119Sn Mössbauer spectroscopy of Sn2PaLiS5 [Cmc21, no. 36] was studied in r2SCAN+rVV10, where its mean isomer shift δ with respect to CaSnO3 or SnO2 equals 3.56 mm/s.

119Sn Mössbauer spectroscopy of Sn3FeV12 [Pmmm, no. 47] was studied in r²SCAN, where its mean isomer shift δ with respect to CaSnO3 or SnO2 equals 1.45 mm/s.